Calculated properties

monoclinic Ga4Pt3 [C2/m] / r²SCAN / DOS at the Fermi level (SOC included): 0.34 per eV per atom
Hf4Ir5Zn [P4/mmm] / r²SCAN / DOS at the Fermi level (SOC included): 0.53 per eV per atom / cohesive energy including spin-orbit coupling: 6.63 eV/atom
Sr3ScSn2O9 [P-3m1] / r²SCAN / DOS at the Fermi level (SOC included): 0.34 per eV per atom
rhombohedral Rh9Ti2W [R3m] / r²SCAN / DOS at the Fermi level (SOC included): 0.64 per eV per atom / cohesive energy including spin-orbit coupling: 5.89 eV/atom
Ti3Ta2B6 [Cmmm] / r²SCAN / DOS at the Fermi level (SOC included): 0.30 per eV per atom / cohesive energy including spin-orbit coupling: 6.97 eV/atom
TlAg5Te4 [Immm] / r2SCAN+rVV10 / DOS at the Fermi level (SOC included): 0.31 per eV per atom
hexagonal La3Ni3Sn [P6_3/m] / r²SCAN / DOS at the Fermi level (SOC included): 0.60 per eV per atom
SrPd3Sn [Imma] / r²SCAN / DOS at the Fermi level (SOC included): 0.44 per eV per atom
tetragonal CoLa2Sb4 [P-4m2] / r2SCAN+rVV10 / DOS at the Fermi level (SOC included): 0.40 per eV per atom
rhombohedral Ba2InO6Pt [R-3m] / r²SCAN / DOS at the Fermi level (SOC included): 0.33 per eV per atom
rhombohedral Cr4SbSe8 [R-3m] / r²SCAN / DOS at the Fermi level (SOC included): 0.41 per eV per atom
LaAuBi2 [P4/nmm] / r2SCAN+rVV10 / DOS at the Fermi level (SOC included): 0.32 per eV per atom
orthorhombic GaIrMg3 [Pmmn] / r²SCAN / DOS at the Fermi level (SOC included): 0.45 per eV per atom
Pd2AuZn [I4/mmm] / r²SCAN / DOS at the Fermi level (SOC included): 0.26 per eV per atom
monoclinic GaNi2Pt8 [C2/m] / r²SCAN / DOS at the Fermi level (SOC included): 0.83 per eV per atom
tetragonal Au3Pd [I4/mmm] / r²SCAN / DOS at the Fermi level (SOC included): 0.31 per eV per atom
tetragonal IrRh4Sn3Sr2 [P-4m2] / r²SCAN / DOS at the Fermi level (SOC included): 0.63 per eV per atom
monoclinic Cs3Sb2 [C2/c] / r2SCAN+rVV10 / DOS at the Fermi level (SOC included): 0.69 per eV per atom
TiPtZn [P63/mmc] / r²SCAN / DOS at the Fermi level (SOC included): 0.44 per eV per atom / cohesive energy including spin-orbit coupling: 4.49 eV/atom
rhombohedral AuCoGe2 [R-3m] / r²SCAN / DOS at the Fermi level (SOC included): 0.39 per eV per atom
monoclinic As3La6S2Te [C2/m] / r2SCAN+rVV10 / DOS at the Fermi level (SOC included): 0.39 per eV per atom
monoclinic Cu2IrZn2 [C2/c] / r²SCAN / DOS at the Fermi level (SOC included): 0.37 per eV per atom / cohesive energy including spin-orbit coupling: 3.54 eV/atom
cubic CoHfRhSn [F-43m] / r²SCAN / DOS at the Fermi level (SOC included): 0.15 per eV per atom
Y2Te5 [Cmcm] / r2SCAN+rVV10 / DOS at the Fermi level (SOC included): 0.16 per eV per atom
Y4IrSe2S [Imma] / r²SCAN / DOS at the Fermi level (SOC included): 0.53 per eV per atom
hexagonal Al2Pt3Sr [P6/mmm] / r²SCAN / DOS at the Fermi level (SOC included): 0.20 per eV per atom
tetragonal BiIn2Pd9 [P4/mmm] / r²SCAN / DOS at the Fermi level (SOC included): 0.55 per eV per atom
hexagonal CHfSnZr [P-6m2] / r²SCAN / DOS at the Fermi level (SOC included): 0.39 per eV per atom
orthorhombic Au3Cu4Zn4 [Immm] / r²SCAN / DOS at the Fermi level (SOC included): 0.25 per eV per atom
Ti2TaRu5B2 [P4/mbm] / r²SCAN / DOS at the Fermi level (SOC included): 0.37 per eV per atom / cohesive energy including spin-orbit coupling: 6.61 eV/atom
monoclinic Ga3IrSc3 [C2/m] / r²SCAN / DOS at the Fermi level (SOC included): 0.54 per eV per atom
TiAuZn4 [P6/mmm] / r²SCAN / DOS at the Fermi level (SOC included): 0.42 per eV per atom